Q: What does HSE06 give for an O vacancy with Mg in place of Hf beside it near the interface of amorphous HfO2 on amorphous In2O3 (0.6 Å from interface 1 on the amorphous In<sub>2</sub>O<sub>3</sub> side) (remark: one site in one model; one charge is only metastable; the glass itself may hold the carrier; this method missed its lab check)?
A: The transition level above valence band of amorphous In2O3 (-1/-2) is 2.19 eV.